Formula, Symmetry, Case, Theory, Remark, Result, measured
NaVSe2, R-3m, with the lattice vectors of NaInSe2, LDA, -, calculated band gap E_g 0.00 eV, -
3C-Ag, -, -, EAM (force field), -, compression modulus 104 GPa, "bulk modulus = 103.6 GPa (fcc, 298 K)"
FeCoNi, P3m1, -, PBEsol, -, atomic volume 10.6 Å^3/atom, -
Ba2YInSe5, Cmc21, -0.5% biaxial strain in the (001) plane, r2SCAN, -, longest Ba–neighbour distance in the first coordination sphere 3.920 Å; (001) out-of-plane strain 0.503 %, -
Al2S3, Cc, with the lattice vectors of Ga2S3, PBEsol, -, calculated band gap E_g 2.75 eV, unstrained Al2S3 (P61): band gap = 4.1 eV
HfZrO4, P-4m2, -, PBEsol, -, elastic constant C33 325.2 GPa; elastic constant C44 29.50 GPa; Voigt-Reuss-Hill Poisson ratio ν_VRH 0.332, -
HfV3O8, Pm, -, SevenNet-l3i5 (machine-learned potential), -, softest optical mode frequency at q = 0 (negative if unstable) 25.95 cm-1, -
fluorite-type PtAl2, Fm-3m, -, PBEsol, without LO-TO splitting, ω_max(Γ) 299 cm-1, -
CoRuSi2Ge2, R-3m, -, PBE, -, atomic volume 15.1 Å^3/atom, -
MnFeCoNi5, Pmm2, -, r2SCAN, -, DOS near E_F (about ±0.2 eV) 0.442 states/eV per atom; near-E_F spin polarization -34.64 %; max. atomic spin moment m_s 3.521 Bohr magnetons, -
Sc2Bi2As3I3, C2/m, -, PBE+D3(BJ), -, ΔH_f -0.78 eV per atom, -
tetragonal rutile SnO2, -, -, PBEsol, doubtful, static dielectric constant κ 12.3, "static permittivity = 13 (cassiterite, natural mineral, dielectric-liquid separation method)"
TiMoAl6, P4/mmm, -1.2% (001) biaxial strain, PBEsol, -, (001) out-of-plane strain 0.524 %, -
Pb3SnNb2O9, P4/mmm, -, vdW-DF-cx, -, DOS near E_F (about ±0.4 eV) 0.293 states/eV per atom, -
NiZnSn2, P-3m1, -1% biaxial strain in the (0001) plane, PBEsol, -, atomic volume 18.4 Å^3/atom, -
Rb2PtS2, Immm, -2.4% uniaxial strain parallel to [100], PBE, -, harmonic average of the effective mass of holes over crystal directions 1.417 m_e; elastic strain energy 5.316 meV atom⁻¹; uniaxial stress (tension positive) -2.563 GPa, -